First-principles data

CaNb2Ir2 (I4/mmm, no. 139) was studied in r2SCAN, where its bulk modulus K equals 157 GPa. HfNb3Se2 (P21/m) was studied in r2SCAN+rVV10, where its ρ equals 8.81 g/cc, its ΔE vs. competing phases equals 42 meV/atom, its cohesive energy Ec equals 6.13 eV/atom and its total DOS at the Fermi energy equals 0.39 per eV per atom. V2O5·H2O (P1, no. 1) was studied in r2SCAN+D4, where its elastic shear modulus equals 31 GPa and its E equals 77 GPa. Within r2SCAN, Pd4Pt4Bi (I4/mmm, no. 139) is found to have a bulk modulus K of 196 GPa. Within r2SCAN, a (0001)-oriented surface of Lu3Bi13O24 (R3, no. 146) is found to have a surface energy per unit area of 0.57 J m-2. K4IrAgSn9 (Fmm2, no. 42) was studied in r2SCAN+rVV10, where its ρ equals 4.88 g/cc, its ΔE vs. competing phases equals 70 meV/atom and its cohesive energy Ec equals 3.26 eV/atom. Within r2SCAN, ZnSiAs2 (zinc silicon arsenide) (P-42c, no. 112) is found to have a bulk modulus K of 77 GPa. Within r2SCAN+rVV10, a (100)-oriented surface of NaCl-type americium monotelluride is found to have an E_vac − EF of 3.20 eV. A neutral vacant O site (Va_O) in Ba2DySbO6 (Fm-3m, no. 225) (O-rich) was studied in r2SCAN, where its defect formation enthalpy ΔHf equals 4.81 eV. Mg9Mo3O16 (P2) was studied in r2SCAN+U, where its elastic shear modulus equals 67 GPa and its E equals 174 GPa. Within r2SCAN, a (321)-oriented surface of Zn15GeS16 (I-43m, no. 217) (remark: perhaps lowered by a distortion) is found to have a surface energy per unit area of 0.58 J m-2. Within r2SCANh, La2Mo3O12 (C2/c) is found to have an enthalpy of formation of -2.72 eV/atom. Experimentally, La2Mo3O12 (C2/c) has a formation enthalpy of -4324 kJ/mol (monoclinic).